According to HSE06, a complex of N replacing O and La replacing Hf in o-hafnium oxide (Pca21, no. 29) (most stable configuration of each charge state) (remark: not checked against measurements) has an E_f(strained) − E_f(unstrained) for q = +2 at EF = E_VBM, hydrostatic ΔV/V0 = -1.5% of 324 meV, an E_f(strained) − E_f(unstrained) for q = +2 at EF = E_VBM, hydrostatic ΔV/V0 = +1.5% of -329 meV, a change in defect formation energy at -2% biaxial strain in the (001) plane for charge state +2, with the Fermi level at the VBM of 444 meV, a change in defect formation energy at +2% biaxial strain in the (001) plane for charge state +2, with the Fermi level at the VBM of -439 meV, a change in defect formation energy at -1% strain under uniaxial stress along [100], charge state +2, Fermi level at the VBM of 125 meV and a change in defect formation energy at +1% strain under uniaxial stress along [100], charge state +2, Fermi level at the VBM of -127 meV.

At the r²SCAN level, an O atom (bonded to 2 Ga and 1 Zn; 3.94 Å from the defect) at an O vacancy holding two H (charge +2; as one H on metal and a hydroxyl; the missing O was bonded to 3 Ga; nearest metals Ga at 1.8 Å, Ga at 2.0 Å, Ga at 2.2 Å, Ga at 3.1 Å and Zn at 3.6 Å) in a-GaZnO (Ga:Zn = 5:1) (remark: not checked against measurements; a learned potential made the glass; without the cell's charged background, about 0.2 eV higher per unit of positive charge; with the core hole its sign may differ) shows an initial-state O 1s core-level shift (CLS) from the mean O binding energy in the defect-free film of 0.02 eV and an O 1s BE shift (initial state only, same atom, defective minus pristine) of -0.04 eV.

At the r2SCAN+rVV10 level, a Si atom (in C2H7NSi; bonded to H and N, and to 2 O of the surface) of the adsorbed product of the step O-H* + O-SiH(NMe2)2* → (O)2SiH(NMe2)* + HNMe2 (earlier: SiH(NMe2)3 binds at O-H and loses NMe2 as HNMe2) on a-InGaZnO4 with OH coverage of 6.9 nm⁻² (areal coverage of 0.86 per square nanometer) (remark: one small patch, and a learned potential made the glass; the surface is metastable, as it has a lower form; the product may have lower forms) shows a Si-H bond distance of 1.48 angstrom, a Si-N bond distance of 1.75 angstrom, a d_min(Si_ads–O_surf) of 1.62 angstrom, a d_max(Si–O) to the surface of 1.63 angstrom and a height above the topmost non-hydrogen atom of the adsorbate-free surface of 0.5 angstrom.

At the PBEsol on r2SCAN geometries level, Ga replacing C in tantalum hemicarbide (P-3m1, no. 164) (element-rich limits at μi = μi(pure element) or where a vacancy formation energy reaches zero, other compounds neglected) (remark: not checked against measurements) shows a Ga impurity formation energy in the Ta-rich limit, referenced to bulk Ga of 3.58 eV and a Ga impurity formation energy in the C-rich limit, referenced to bulk Ga of 5.58 eV.

According to binary-encounter-Bethe (BEB) theory on G0W0 levels//ωB97X-D3(BJ), gaseous Cu(NH3) (name: amminecopper) (remark: not checked against measurements) has a total electron-impact ionization cross section Q_ion(8 eV) of 0.868 Å², a total electron-impact ionization cross section Q_ion(10 eV) of 1.70 Å², a total electron-impact ionization cross section Q_ion(12 eV) of 2.49 Å², a total electron-impact ionization cross section Q_ion(15 eV) of 3.51 Å², a total electron-impact ionization cross section Q_ion(20 eV) of 4.90 Å² and a total electron-impact ionization cross section Q_ion(30 eV) of 6.81 Å².

At the G0W0@ωB97X-D3(BJ)//ωB97X-D3(BJ) level, gaseous MoCl5(SH) (name: pentachloro(sulfanyl)molybdenum) (remark: not checked against measurements) shows a binding energy of occupied level 7 counted down from the HOMO, degenerate levels counted once of 13.1 eV, a binding energy of occupied level 8 counted down from the HOMO, degenerate levels counted once of 14.1 eV, a binding energy of occupied level 9 counted down from the HOMO, degenerate levels counted once of 14.3 eV, a binding energy of occupied level 10 counted down from the HOMO, degenerate levels counted once of 14.6 eV, a binding energy of occupied level 11 counted down from the HOMO, degenerate levels counted once of 14.9 eV and a binding energy of occupied level 12 counted down from the HOMO, degenerate levels counted once of 15.7 eV.

According to r2SCAN on HSE06 geometries, a complex of Fe replacing Ga and Cd replacing Ga in wurtzite gallium nitride (P63mc, no. 186) (charge 0, spin 2, about C1 symmetry, nucleus: Ga with 4 N at 1.93 to 1.96 Å, 3.23 Å from the atom with the most spin) (remark: the isotropic part lacks core polarization; in a test radical the isotropic part was over 25% off the all-electron value) has a ⁶⁹Ga isotropic hyperfine coupling of 22.8 MHz and a b(⁶⁹Ga) (axial hf term, A∥ = a + 2b) of 2.11 MHz.

According to r²SCAN, an O atom (bonded to 3 In and 1 Zn; 3.63 Å from the defect) at interstitial H (charge +1; as a hydroxyl; nearest metals Ga at 2.5 Å, In at 2.5 Å, Ga at 2.8 Å, Zn at 2.9 Å and In at 2.9 Å) in a-In–Ga–Zn–O with cation ratio In:Ga:Zn = 2:1:3 (remark: such values missed their lab check; a learned potential made the glass) has a ¹⁷O quadrupolar coupling constant C_Q of 4.19 MHz and an asymmetry parameter η of the electric field gradient tensor of 0.67.

According to PBE0-D3(BJ)/SMD//B3LYP-D4, aqueous-phase scission of the silicon–oxygen bond in Si(OSiH3)(OH)2-OSiH3 (a molecular model for SiO2) by the OH⁻ ion (extra explicit waters: 2, etchant: 1 M, mechanism: associative) (remark: this method missed its lab check) has a maximum Gibbs energy rise from the reactants or any minimum to a later transition state at 25 °C of 61.4 kJ mol⁻¹ and a common logarithm of the transition-state theory (TST) rate per bond per second in 1 molar etchant at 25 °C of 2.0.

According to r2SCAN on HSE06 geometries, a complex of a Si antisite on the N site and C replacing N in β-silicon nitride (P63/m, no. 176) (charge -1, spin 1/2, on the N site with 3 Si at a mean 1.73 Å and the N site with 3 Si at a mean 1.73 Å, about C1 symmetry, nucleus: Si with 4 N at 1.69 to 1.73 Å, 2.99 Å from the atom with the most spin) (remark: this charge is never the stable one; the isotropic part lacks core polarization) has an A_iso(²⁹Si) of -50.3 MHz and a ²⁹Si dipolar hyperfine coupling T (A∥ = a_iso + 2T) of -1.79 MHz.

At the PBEsol with a finer k-mesh on r2SCAN+rVV10 geometries level, a shorted capacitor of wurtzite Al0.67Sc0.33N (0001) on Pt(111) and under Nb-ended NbN(111) (8 cation planes thick, ordered alloy with zigzag chains of the rarer cation, fcc Pt and rock-salt NbN strained to fit the film, abrupt single-domain model, at the bottom electrode) (remark: the same calculation in r2SCAN+rVV10 missed its lab check; the top electrode is strained by up to 5.0%; a band edge is near the Fermi level in r2SCAN+rVV10, so carriers may spill into the film; includes any change in the interface's bonding) shows a change in the interfacial barrier EC − EF on ferroelectric switching (P away from minus toward the electrode) of -0.61 eV.

At the r2SCAN+rVV10 level, the band of the rock of CH3 bonded to N (mixed with the antisymmetric deformation of CH3 bonded to N; the highest in wavenumber of 3 such; 3 modes per cell) at the reacting site after the step O-H* + HfCp(NMe2)3 → O-Hf(NMe2)3* + CpH on α-cristobalite SiO2(101) with a single-silanol density of 4.9 nm⁻² (supercell cross-section 1.6 nm²) (remark: not checked against measurements; the product may have lower forms) shows an infrared intensity per cell for polarization perpendicular to the surface of 12 km/mol.